DFT results

When Cs₂MnTe₂ (No. 72) is calculated with HSE06, the calculated energy band gap is 3.16 eV.
When ordered TiSe₀.₅S₁.₅ (No. 156) is calculated with HSE06, the calculated energy band gap is 0.00 eV.
As measured, LaLuO3 (perovskite, Pnma) has an optical gap of 5.6 eV. When lanthanum lutetium oxide (No. 161) is calculated with r2SCAN, the calculated energy band gap is 4.65 eV.
When CsRbNaSb (No. 164) is calculated with HSEsol, the calculated energy band gap is 0.96 eV.
We ran vdW-DF-cx on 2H-LiNbSe₂ and found that its calculated energy band gap is 0.60 eV.
When K₂Cu₂ZnO₄ (No. 139) is calculated with HSE06, the calculated energy band gap is 1.85 eV.
When manganese hexafluorosilicate (No. 149) is calculated with r2SCANh, the calculated energy band gap is 6.43 eV.
When germanium(II) oxide (No. 160) is calculated with DD-r2SCANH with spin-orbit coupling, the calculated energy band gap is 2.46 eV.
When K₂FeIO₆ (No. 163) is calculated with r2SCAN, the calculated energy band gap is 1.36 eV.
When LiTmF₄ (No. 88) is calculated with HSE06 (remark: 4f levels left out), the calculated energy band gap is 10.46 eV.
When RhTe8 (P-1) is calculated with r2SCAN+rVV10, the calculated energy band gap is 0.00 eV.
When Ga₂Al₂SeS₃ (No. 156) is calculated with HSE06, the calculated energy band gap is 2.01 eV.
When KCd₂BS₄ (No. 121) is calculated with HSE06, the calculated energy band gap is 2.31 eV.
When SnIBr (Pnma) is calculated with r2SCAN+rVV10, the calculated energy band gap is 2.46 eV.
We ran HSE06 on KScO₂ (No. 33) and found that its calculated energy band gap is 5.15 eV.
When K2AgCuF6 (R3) is calculated with HSE06, the calculated energy band gap is 2.39 eV.
We ran HSE06 on NaDyTi2O6 (Imm2) (remark: 4f levels left out) and found that its calculated energy band gap is 3.89 eV.
When RbCr₂AsTe₂ (No. 187) is calculated with r2SCAN+rVV10, the calculated energy band gap is 0.29 eV.
We ran HSE06 on wolframite-type scandium tantalate (No. 13) and found that its calculated energy band gap is 5.84 eV.
We ran r2SCAN on Ca3Ir2Zn2Si4 (Immm) and found that its calculated energy band gap is 0.00 eV.
We ran r2SCAN+U on BaCo₂O₄ (No. 82) and found that its calculated energy band gap is 0.00 eV.
We ran r2SCAN on MgFeNi2Sb2 (I-42d) and found that its calculated energy band gap is 0.00 eV.
When Sc₂TiVC₄ (No. 59) (spin polarization neglected) is calculated with r2SCAN, the calculated energy band gap is 0.00 eV.
When brucite magnesium dihydroxide is calculated with HSE06, the calculated energy band gap is 6.49 eV.